When Ba2 Ni1 O6 Ru1 (No. 166) is calculated with r²SCAN+U (remark: In frozen waves, with the same functional and other k-points, the mode nearest to the one at 205 cm⁻¹ lies at 217, so that frequency is doubtful; In frozen waves, with the same functional and other k-points, the mode nearest to the one at 485 cm⁻¹ lies at 509, so that frequency is doubtful), the pressure coefficient of the highest-frequency mode is 4.9 cm-1/GPa, the Grüneisen constant of the highest-frequency vibration is 0.85, the minimum mode Grüneisen parameter for frequencies at or above 50 cm-1 is 0.32 and the modulus of volume elasticity is 119 GPa.
When ZnS (P3m1) (at 300 K) is calculated with r²SCAN, the frequency below which phonons contribute 50% of κL is 62 cm⁻¹ and the frequency below which phonons contribute 90% of κL is 108 cm⁻¹.
We ran r²SCAN + spin-orbit coupling on holes in Ag2SiS3 (Cc) and found that its thermopower at 600 K for a doping level of 1e+18 cm⁻³ is 773 μV/K, its thermopower at 600 K for a doping level of 1e+19 cm⁻³ is 575 μV/K, its thermopower at 600 K for a doping level of 1e+20 cm⁻³ is 377 μV/K and its thermopower at 600 K for a doping level of 1e+21 cm⁻³ is 180 μV/K.
We ran r²SCAN on Bi14O16(SeO4)5 (C2) and found that its 44 component of the elastic stiffness tensor in Voigt notation is 32.2 GPa, its 55 component of the elastic stiffness tensor in Voigt notation is 36.9 GPa, its 66 component of the elastic stiffness tensor in Voigt notation is 27.7 GPa, its 15 component of the elastic stiffness tensor in Voigt notation is 7.9 GPa, its 25 component of the elastic stiffness tensor in Voigt notation is -2.4 GPa and its 35 component of the elastic stiffness tensor in Voigt notation is 5.8 GPa.
We ran r²SCAN on K2Zr(NH2)6 (R-3c) and found that its electron Fröhlich coupling constant is 5.36, its electron polaron binding energy is 212 meV, its Fröhlich α (holes) is 7.14 and its average longitudinal optical (LO) phonon energy is 36 meV.
We ran r²SCAN+U on neodymium orthoferrite perovskite (at T = 300 K) and found that its phononic part of the thermal conductivity for heat flow along the crystallographic a axis is 5.2 W/(m K), its phonon thermal conductivity along b is 6.6 W/(m K) and its κL along c is 6.5 W/(m K).
When electrons in As1 Ge1 P1 Zn1 (No. 24) is calculated with HSE06 + spin-orbit coupling, the thermopower at 900 K for a doping level of 1e+18 cm⁻³ is -684 μV/K, the thermopower at 900 K for a doping level of 1e+19 cm⁻³ is -486 μV/K, the thermopower at 900 K for a doping level of 1e+20 cm⁻³ is -294 μV/K and the thermopower at 900 K for a doping level of 1e+21 cm⁻³ is -130 μV/K.
When high-temperature monoclinic bismuth phosphate is calculated with r²SCAN, the static k value is 22.5.